1. bond-breaking step CH3OH* → CH3* + OH* on Mo(110) with a pre-adsorbed (Cp) layer of 2.3 nm⁻², surface cell area 1.75 nm²: harmonic transition-state theory on RPBE//rev-vdW-DF2 (remark: the reactant is unbound in this method, so this means little) log10(k1/s⁻¹), forward step, T = 200 °C 5.0, log10(k1/s⁻¹), forward step, T = 300 °C 6.6, log10(k1/s⁻¹), forward step, T = 400 °C 7.8
2. the reaction Ir(EtCp)(chd)* → Ir(chd)* + (EtCp)* on Ir(111) precovered with 5.6 NH per nm², 1.61 nm² cell, chd: 1,3-cyclohexadiene: harmonic transition-state theory on RPBE//rev-vdW-DF2 (remark: the layer rearranges into a lower form than its reference; counts from the reactant's rearranged layer; the top may be too high, as its layer is in a higher form than the reactant's; the search may have missed a lower arrangement of the layer; the path may rise further; only an estimate, as no saddle converged; may be too fast, as any rise to the separated fragments isn't counted; the reactant is unbound in this method, so this means little) log10(k1/s⁻¹), forward step, T = 200 °C -8.3, log10(k1/s⁻¹), forward step, T = 300 °C -4.6, log10(k1/s⁻¹), forward step, T = 400 °C -2.0
3. C2H5* dissociation to C2H4* + H* at the (100) surface of rhodium: harmonic transition-state theory on r2SCAN+rVV10//rev-vdW-DF2 (remark: the same calculation in rev-vdW-DF2 missed its lab check on barriers) log10(k1/s⁻¹), forward step, T = 200 °C 11.3, log10(k1/s⁻¹), forward step, T = 300 °C 11.6, log10(k1/s⁻¹), forward step, T = 400 °C 11.8, log10 of the site-normalized backward rate constant in s⁻¹ at unit coverages, 300 °C 6.6
4. zinc-assisted abstraction RuOF4* + Zn* → RuOF3* + ZnF* on Ru(0001) precovered with 15.7 Zn per nm², surface cell area 1.02 nm²: harmonic transition-state theory on RPBE//rev-vdW-DF2 (remark: an adsorbed state may be short-lived; the path may rise further; the barrier may be too low, as DFT didn't follow the whole path; a lower minimum lies just before the saddle; only an estimate, as no saddle converged; may be too fast, as any rise to the separated fragments isn't counted) base-10 logarithm of the per-site forward rate constant in s⁻¹ at 200 °C and unit coverages 10.7, base-10 logarithm of the per-site forward rate constant in s⁻¹ at 300 °C and unit coverages 10.9, base-10 logarithm of the per-site forward rate constant in s⁻¹ at 400 °C and unit coverages 11.1
5. SiBrI3* dissociation to SiI3* + Br* over the hexagonal MoSi2(10-11) surface with Si termination: harmonic transition-state theory on rev-vdW-DF2 (remark: this method missed its lab check on barriers) log10(k1/s⁻¹), forward step, T = 200 °C 5.6, log10(k1/s⁻¹), forward step, T = 300 °C 6.8, log10(k1/s⁻¹), forward step, T = 400 °C 7.7, log10 of the reaction probability per incident gas molecule at 300 °C -4.8
6. SiH3CH2CHCH2* dissociation to CH2CHCH2* and SiH3* on the mixed Ni/Si termination of NiSi(010) (b < a < c setting): harmonic transition-state theory on RPBE//rev-vdW-DF2 (remark: a much lower path may exist) log10(k1/s⁻¹), forward step, T = 200 °C -0.7, log10(k1/s⁻¹), forward step, T = 300 °C 1.9, log10(k1/s⁻¹), forward step, T = 400 °C 3.7, log10 of the reaction probability per incident gas molecule at 300 °C -6.0